First-principles data

r²SCAN run on Na2Li4AcScP4 in C2/m finished: formation energy per atom = -0.97 eV atom⁻¹
GGA-PBEsol run on Heusler TaNi2Ga finished: elastic constant C44 = 93.28 GPa, Poisson's ratio (Hill) = 0.401
r2SCAN+rVV10 run on MgHfAu2 in Fm-3m, in the unit cell of MgHfPd2 finished: near-Fermi-level density of states (DOS, window half-width ≈ 0.2 eV) = 0.429 states/eV per atom, ⟨vF⟩ = 7.130 10⁵ m/s
HSE run on AuPdSb in F-43m finished: near-Fermi-level density of states (DOS, window half-width ≈ 0.2 eV) = 0.382 states/eV per atom, ⟨vF⟩ = 10.26 10⁵ m/s
GGA-PBEsol run on ordered Hf0.25Zr0.75O2 in Pm finished: me* = 0.99 mₑ
GGA-PBEsol run on Nb2OsNiSn2 in I-42d finished: computed direct band gap = 0.472 eV
r²SCAN run on KAgAlF6 in C2 finished: V/N = 15.8 Å³ per atom
DFT-LDA run on Sr2TeCl2 in P-3m1 finished: me* = 0.45 mₑ